Compound & Space group & System & Method & Remark & Result \\
\hline
W3MoO12 & P4/mmm & - & GGA-PBEsol & doubtful: the gap is so narrow that the bands may be inverted & m$_{h}$* (harmonic average over directions) 1.736 m0 \\
AlGa$_{2}$BAs$_{4}$ & Pm, #6 & -0.75% axial strain in the [100] direction & GGA-PBE & - & m$_{h}$* (harmonic average over directions) 0.127 m0; E(ε) − E(0) 0.382 meV/atom; σ (uniaxial, tension positive) -0.734 GPa \\
AlNa$_{3}$F$_{6}$ & Fm$\bar{3}$m, #225 & - & r²SCAN & doubtful & m$_{h}$* (harmonic average over directions) 3.268 m0 \\
VScAs$_{2}$Br$_{2}$ & Pm, #6 & - & PBE+D3(BJ) & doubtful & m$_{h}$* (harmonic average over directions) 2.124 m0 \\